First-principles data

gaseous V(NMe2)4⁺, singlet, cation of: tetrakis(dimethylamido)vanadium by ωB97X-D3(BJ) → Hirshfeld charge q(V) 0.50 e, stockholder (Hirshfeld) charge on each dimethylamido ligand 0.13 e
gaseous VO⁺, triplet, cation of: vanadium monoxide by ωB97X-D3(BJ) → Hirshfeld charge q(V) 1.20 e, Hirshfeld charge q(O) -0.20 e, Hirshfeld atomic spin population of vanadium 2.20, Hirshfeld atomic spin population of oxygen -0.20
gaseous VO(OiPr)3, name: triisopropoxooxovanadium by ωB97X-D3(BJ) → Hirshfeld charge q(V) 0.58 e, Hirshfeld charge on the terminal O atom bonded to the central V -0.31 e, Hirshfeld charge on each isopropoxo ligand -0.09 e
gaseous V(OMe)3⁻, quartet, anion of: trimethoxovanadium by ωB97X-D3(BJ) → Hirshfeld charge q(V) 0.27 e, Hirshfeld charge on each methoxy ligand -0.42 e, Hirshfeld atomic spin population of vanadium 2.79, ρ_spin(Hirshfeld) per OMe ligand 0.07
gaseous VCl3(SMe)⁻, triplet, anion of: trichloro(methanethiolato)vanadium by ωB97X-D3(BJ) → Hirshfeld charge q(V) 0.21 e, Hirshfeld atomic charge of each Cl -0.31 e, Hirshfeld charge on the methanethiolato ligand -0.27 e, Hirshfeld atomic spin population of vanadium 1.83, per-atom Cl Hirshfeld spin population 0.04, Hirshfeld spin population on the methanethiolato ligand 0.03
gaseous V(SiH3)3, name: tris(silyl)vanadium by ωB97X-D3(BJ) → Hirshfeld charge q(V) 0.16 e, least positive Hirshfeld charge on one silyl ligand -0.21 e, most positive Hirshfeld charge on one silyl ligand 0.03 e, Hirshfeld atomic spin population of vanadium 1.85, lowest Hirshfeld spin population on one silyl ligand 0.04, highest Hirshfeld spin population on one silyl ligand 0.05
gaseous VOBr2, name: dibromooxovanadium by ωB97X-D3(BJ) → Hirshfeld charge q(V) 0.51 e, Hirshfeld charge q(O) -0.26 e, Hirshfeld atomic charge of each Br -0.13 e, Hirshfeld atomic spin population of vanadium 1.07, Hirshfeld atomic spin population of oxygen -0.08, per-atom Br Hirshfeld spin population 0.00
gaseous VOBr3⁻, doublet, anion of: tribromooxovanadium by ωB97X-D3(BJ) → Hirshfeld charge q(V) 0.27 e, Hirshfeld charge q(O) -0.33 e, Hirshfeld atomic charge of each Br -0.32 e, Hirshfeld atomic spin population of vanadium 0.97, Hirshfeld atomic spin population of oxygen -0.09, per-atom Br Hirshfeld spin population 0.05
gaseous VO(OMe)⁺, doublet, cation of: methoxooxovanadium by ωB97X-D3(BJ) → Hirshfeld charge q(V) 1.11 e, Hirshfeld charge on the terminal O atom bonded to the central V -0.20 e, charge on the MeO ligand from Hirshfeld population analysis 0.08 e, Hirshfeld atomic spin population of vanadium 1.06, Hirshfeld spin population on the terminal O atom bonded to the central V -0.07, methoxido ligand spin population from Hirshfeld analysis 0.01
gaseous VMe⁻, quartet, anion of: methylvanadium by ωB97X-D3(BJ) → Hirshfeld charge q(V) -0.55 e, sum of Hirshfeld atomic charges over the CH3 ligand -0.45 e, Hirshfeld atomic spin population of vanadium 2.98, CH3 spin population (Hirshfeld) 0.02
gaseous V(SH)3⁻, quartet, anion of: tris(sulfanyl)vanadium by ωB97X-D3(BJ) → Hirshfeld charge q(V) 0.10 e, Hirshfeld charge q(SH) of each sulfanyl ligand -0.37 e, Hirshfeld atomic spin population of vanadium 2.83, Hirshfeld spin population on each sulfanyl ligand 0.06
gaseous VOBr2⁻, triplet, anion of: dibromooxovanadium by ωB97X-D3(BJ) → Hirshfeld charge q(V) 0.22 e, Hirshfeld charge q(O) -0.44 e, Hirshfeld atomic charge of each Br -0.39 e, Hirshfeld atomic spin population of vanadium 2.03, Hirshfeld atomic spin population of oxygen -0.11, per-atom Br Hirshfeld spin population 0.04